Computed values

When a (10-10) film of Hf2Ni4ZnIn (about 7 Å thick, with Pt for the outermost Ni) is calculated with vdW-DF-cx, the E_vac − EF is 4.66 eV. When the (1 0 0) facet of In₃Ru (space group P4₂/mnm) (7.0 Å thick layer) is calculated with vdW-DF2, the E_vac − EF is 3.94 eV. When the (0 1 0) facet of CuGaZr (space group Pnma) (4.1 Å thick layer) is calculated with DFT-LDA, the E_vac − EF is 4.64 eV. When the (0 0 1) facet of Nb₆PdTa₅ (space group Immm) (13.7 Å thick layer) is calculated with DFT (PBEsol), the E_vac − EF is 4.69 eV. When the (1 1 0) facet of InNb₈ (space group I4/mmm) (13.9 Å thick layer) is calculated with r2SCAN meta-GGA, the E_vac − EF is 4.51 eV. We ran HISS on the (112̄0) facet of AuMn₂N (space group R3̄m) (4.3 Å thick layer) (remark: doubtful: this k-mesh is coarse for a metal) and found that its E_vac − EF is 4.11 eV. When the (101̄0) facet of AlCo₃Sc₂ (space group P6₃/mmc) (13.0 Å thick layer) is calculated with HSE06 hybrid DFT (remark: doubtful), the E_vac − EF is 3.49 eV. We ran r2SCAN meta-GGA on a (001)-oriented film of Al₂NiSc (about 13 Å thick, with zinc in place of the outermost aluminum) and found that its E_vac − EF is 4.19 eV. We ran DFT-LDA on the (1 1 0) facet of InNbTi₂ (space group Fm3̄m) (9.2 Å thick layer) and found that its E_vac − EF is 4.20 eV. We ran DFT (PBEsol) on the (101̄0) facet of Ge₂V₃W₃ (space group R32) (3.9 Å thick layer) and found that its E_vac − EF is 4.33 eV. We ran r2SCAN meta-GGA on the (112̄0) facet of AgAuLaPd (space group R3m) (4.6 Å thick layer) (remark: doubtful) and found that its E_vac − EF is 4.07 eV. When the (112̄0) facet of Pd₄Sc₂YZn (space group R3̄m) (4.6 Å thick layer) is calculated with HISS, the E_vac − EF is 3.38 eV.